r2SCAN ΔSCF on r2SCAN+rVV10 geometries run on dried amorphous SiO2, with strained, exposed Si and 1.4 free OH per nm², O atom (bonded to C, and to Si of the surface) of intact adsorbed EtCOOH, coverage 0.69 per nm² (remark: not checked against measurements; one small patch, and a learned potential made the glass; the surface is metastable, as it has a lower form; at best metastable, as a reacted form is lower) finished: core-level O 1s binding-energy shift (relative to O bonded to C in gaseous EtCOOH) = 1.67 eV, initial-state part of the O 1s shift (relative to O bonded to C in gaseous EtCOOH) = 2.63 eV, final-state (screening) part of the O 1s shift (relative to O bonded to C in gaseous EtCOOH) = -0.96 eV
r2SCAN ΔSCF run on ZnGaInO4 (P2/m, #10), Mg incorporated on the Zn sublattice neighboring a Zn antisite on the Ga site (Mg_Zn–Zn_Ga), Ga and Zn ordered in rows, charge -1, atom: O with 1 Ga at 1.85 Å, 1 Mg at 1.94 Å and 2 Zn at 1.95 to 2.34 Å, 1.9 Å from the defect (remark: such values missed their lab check) finished: O 1s XPS chemical shift vs. the equivalent site in the defect-free crystal = -0.97 eV, O 1s core-level binding energy shift relative to the average over O sites in the perfect crystal = -0.89 eV, initial-state term of ΔE_B(O 1s) (defective minus perfect crystal, same site) = -1.13 eV, core-hole screening component of the oxygen 1s XPS chemical shift vs. the same crystallographic site in the defect-free crystal = 0.16 eV
HSE06 ΔSCF on r2SCAN geometries run on monoclinic ZrO2 (P21/c), Ga on Zr's site next to a vacancy of O, charge +1, on the O site with 3 Zr at 2.05 to 2.16 Å, atom: O with 1 Ga at 1.99 Å and 3 Zr at 2.14 to 2.49 Å, 2.0 Å from the defect (remark: such values missed their lab check) finished: O 1s XPS chemical shift vs. the equivalent site in the defect-free crystal = 0.36 eV, O 1s core-level binding energy shift relative to the average over O sites in the perfect crystal = 0.61 eV